At the HSEsol level, In15MoTe8S16 in Cm shows a ρ of 4.51 g/cm^3 and an E<sub>hull</sub> (compound itself excluded from the hull) of 102 meV/atom.
According to hybrid DFT (HSE06), Sr<sub>2</sub>H<sub>2</sub>Te in I4/mmm, No. 139 has a volume per atom of 23 Å³ per atom.